| Crystal | System | Theory | Remark | Result |
|---|---|---|---|---|
| gaseous SnCl4(py) | name: tetrachloro(pyridine)tin | PBE0-D3(BJ)//ωB97X-D3(BJ) | not checked against measurements; DFT may falsely share the charge between the ion's pieces | adiabatic ionization energy (the cation is in loosely held pieces) 9.16 eV |
| gaseous BEtCl2 | name: dichloro(ethyl)borane | CCSD(T)//ωB97X-D3(BJ) | - | vertical ionization energy 11.38 eV; adiabatic ionization energy 10.43 eV |
| c-Ge (Fd-3m) at a substitutional Sn doping level of 6.8×10²⁰ cm⁻³ (atomic fraction 1.56%) | regularly spaced neutral dopants, constrained to the pristine r2SCAN cell, no SO coupling, CBM assigned to the L point | HSE06 on r2SCAN geometries | not checked against measurements | shift of the valence band edge on doping (aligned at the host's cores) 0.020 eV; spectral weight kept by the valence band edge 99 %; share of the valence band edge on Sn 2.4 %; shift of the conduction band edge on doping (aligned at the host's cores) 0.018 eV; spectral weight kept by the conduction band edge 98 %; share of the conduction band edge on Sn 1.0 % |
| distorted, bare (100) slab of cubic TaN | surface Ta atom (bonded to 5 N, and to O of the adsorbate; 0.3 Å below the adsorbate-free surface's top heavy atom; one of 2 alike) beside intact adsorbed MoO2Cl2, adsorbed at a surface density of 0.65 × 10¹⁴ per cm² | r2SCAN ΔSCF on r2SCAN+rVV10 geometries | its lab check passed, but had no case like this; the thin slab distorts; the surface is metastable, as it has a lower form; the slab is probably too thin, so it may be 0.4 eV off | core-level Ta 4f7/2 binding-energy shift (relative to the substrate's own line) 0.27 eV; initial-state part of the Ta 4f7/2 shift (relative to the substrate's own line) -0.23 eV; final-state (screening) part of the Ta 4f7/2 shift (relative to the substrate's own line) 0.50 eV |
| amorphous 3:1:2 indium-gallium-zinc oxide | O atom (bonded to 1 In, 1 Ga and 1 Zn; 2.85 Å from the defect) at an O vacancy holding one H (charge -1; as H on metal; the missing O was bonded to 2 In and 1 Ga; nearest metals Ga at 1.8 Å, In at 2.2 Å, In at 2.4 Å, Ga at 3.4 Å and Zn at 3.5 Å) | LAK on r2SCAN geometries | such values missed their lab check; a learned potential made the glass; it may ionize in a larger cell; metals trap two of the electrons, and in HSE06 such forms are almost never as stable as charge +1 | quadrupole coupling C_Q of ¹⁷O 4.81 MHz |
| the reaction CH2CCH* → CH2C* + CH* on Ni/Si-terminated NiSi(010) (axes b < a < c) | - | optB88-vdW//rev-vdW-DF2 | the same calculation in rev-vdW-DF2 missed its lab check | activation barrier from the adsorbed reactant 1.73 eV |
| adsorbed CH3CHNCH3 on Al/Sc-terminated Al3Sc(111) | - | rev-vdW-DF2 | - | zero-point energy change on adsorption 0.03 eV; net Bader charge on the adsorbate -1.46 e; work function change on adsorption (one adsorbate per 1.16 nm²) -0.50 eV; highest harmonic wavenumber of the adsorbate 2990 cm-1 |
| HF + SiH2(OH)(OSiH3) reaction yielding SiH2F(OH) + SiH3(OH) in water | undissociated solutes at 1 mol L⁻¹ in pure water, no explicit solvent molecules | ωB97M-V/SMD//B3LYP-D4 | checked against only a few measurements; the continuum hydrates HF too weakly | Gibbs energy of reaction at 25 °C -28.9 kJ/mol; electronic energy of reaction -25.7 kJ/mol |
| reaction Rh(CH3CH(CH2)CH3)(PF3)2* → Rh(CH3C(CH2)CH3)(PF3)2* + H* on Al/Rh-terminated RhAl(110) | - | RPBE//rev-vdW-DF2 | this method puts whole depositions too far uphill; a bond is so stretched that an adsorbate may be little more than its pieces | reaction energy (each species adsorbed separately) -0.39 eV |
| the gas-phase reaction Ti(NHMe)(OMe)3 → TiH(OMe)3 + HN=CH2 | - | PBE0-D3(BJ) | not checked against measurements | reaction enthalpy at 298 K 205.7 kJ/mol; reaction entropy at 298 K and 1 bar 146 J/(mol K) |
| amorphous In-Ga-Zn oxide (In:Ga:Zn = 1:4:1) | H atom (neighbours Ga at 1.56 Å (which has 3 O); nearest O at 2.56 and 2.59 Å) at an O vacancy holding one H (charge -1; as H on metal; the missing O was bonded to 1 In and 2 Ga; nearest metals Ga at 1.4 Å, In at 1.9 Å, Ga at 2.1 Å, In at 3.4 Å and Ga at 3.5 Å) | LAK on r2SCAN geometries | such values missed their lab check, which had only other elements; a learned potential made the glass; metals trap two of the electrons, and in HSE06 such forms are almost never as stable as charge +1 | quadrupole coupling C_Q of ²H 0.077 MHz; field-gradient asymmetry η 0.06 |
| Al vacancy on Al-terminated L10 TiAl(111) | unreconstructed, termination with the lowest surface energy | RPBE | not checked against measurements; a lower form of the defect may exist; may include the magnetism of the slab's underside; uses lower magnetic states in which it wasn't relaxed; this ideal face wouldn't be stable in equilibrium | effective formation energy (against the bulk, stoichiometric crystal at 300 °C) -0.17 eV |
| solid Zn2(C8H18NO)2(Et)2 (C8H18NO has SMILES CC(CN(C)C)C(C)(C)[O-]) | crystalline molecular solid, P21/c symmetry, primitive-cell Z = 2 | rev-vdW-DF2 | this method missed its lab check on differences between like compounds; melting and decomposition are ignored; this method overstates metal-organics' vapor pressures, on average over tenfold; this functional's sublimation energies depend on the pseudopotentials | log10 of the vapor pressure in Pa (25 °C) -5.7; log10 of the vapor pressure in Pa (125 °C) 0.3; log10 of the vapor pressure in Pa (175 °C) 2.2; log10 of the vapor pressure in Pa (225 °C) 3.8; sublimation temperature at a vapor pressure of 1 Torr 445 K |
| ZnO(0001) (wurtzite, hydroxylated, 5.6 bridging OH/nm²) | O atom (bonded to H and C, and to Zn of the surface; donating an H bond to O) of intact adsorbed MeOH, adsorbed at a surface density of 0.92 × 10¹⁴ per cm² | HSE06 ΔSCF on r2SCAN+rVV10 geometries | not checked against measurements; the slab has an unscreened polarization field; a bond of the surface opens | core-level O 1s binding-energy shift (relative to O bonded to H and C in gaseous MeOH) -3.08 eV |
| amorphous indium-zinc oxide (1:1 In:Zn) | 36 In atoms, defect-free, melt-quenched sample 2 | r2SCAN with semicore states | such values missed their lab check, which had only other elements; a learned potential made the glass | mean size of the quadrupole coupling C_Q of ¹¹⁵In (over all) 220 MHz; mean size of the quadrupole coupling C_Q of ¹¹⁵In (over the 17 bonded to 5 O) 232 MHz; mean size of the quadrupole coupling C_Q of ¹¹⁵In (over the 17 bonded to 6 O) 200 MHz |
| tetragonal (P42/nmc) ZrO2 co-doped with 12.5 at.% Y and 12.5 at.% Nb (cation basis) | zero external stress, random alloy modelled by one Zr24Y4Nb4O64 SQS | r2SCAN+rVV10 | not checked against measurements | shortest edge of the pseudocubic cell 5.108 Å; middle edge of the pseudocubic cell 5.124 Å; longest edge of the pseudocubic cell 5.198 Å |